Calculated properties

* ordered Zr0.5Ti2.5Pt2Ni in #6: DFT-PBEsol (remark: doubtful: the cell and its end members may not have kept one structure) enthalpy of mixing ΔH_mix from the P21/m end members Ti3Pt2Ni and Zr3Pt2Ni 12.91 meV/atom